Simulation summary

With HSE, we obtain for the Cs₂RbI₃ (100) surface (Immm) (8.0-Å-thick slab) a conduction band minimum below the vacuum level of 1.54 eV.
With HSE, we obtain for Pb_Cu in stannite copper cobalt tin selenide (on 1 of 8 sublattice sites) a calculated max. energy gap near EF of 0.255 eV and a calculated HOMO-LUMO energy gap ΔEHL of 0.000 eV.
With r²SCAN, we obtain for the Nb₂CrMn (110) surface (Fm3̄m) (6.5-Å-thick slab) a calculated bandgap of 0.00 eV.
Calculations on the NiAs-type barium monoxide (112̄0) surface (P6₃/mmc) (7.5-Å-thick slab) with HSE yield a specific surface energy of 0.47 J/m².
Calculations on a neutral Mg-on-Ir antisite in MgIrPtZn (F-43m) (32-atom cell) with r²SCAN yield a density of states N(E) averaged over approximately EF ± 0.4 eV of 0.219 states/eV per atom.
With optB88-vdW, we obtain for the (110) surface of Nb3W2Mo (P4mm) (9.0 Å film) a WF of 4.21 eV.
With GGA-PBEsol, we obtain for Y₈ZnAl₂ (P1̄) a density of states N(E) averaged over approximately EF ± 0.4 eV of 1.059 states/eV per atom.
Calculations on Bi_Pd⁰ (site 2 of 5) in ZrPd₁₄Bi (P4/mmm) (relative to the pure elements, supercell of 32 atoms) with HSE (remark: doubtful: it includes the strain energy of another functional's geometry) yield a defect formation energy of -1.51 eV.
With PET-OMat-S (machine-learned potential), we obtain for Ti2NbSn (Cmcm) (remark: without LO-TO splitting) a highest-frequency Γ mode without LO–TO splitting of 276 cm⁻¹.
With BLYP, we obtain for Cu_Au in HfAuIn (Cmcm) (on 1 of 10 sublattice sites) (remark: doubtful: it includes the strain energy of another functional's geometry) a substitutional energy of 0.86 eV.
Calculations on a (101) slab of FeAu₄ (approximately 8 Å thick, {551} in cubic notation, with silver replacing the outermost gold) with DFT-LDA yield a WF of 4.89 eV.
Calculations on ordered RbAlSe₀.₅S₁.₅ (P1) with HSE yield a mean atomic volume of 30.2 Å3/atom.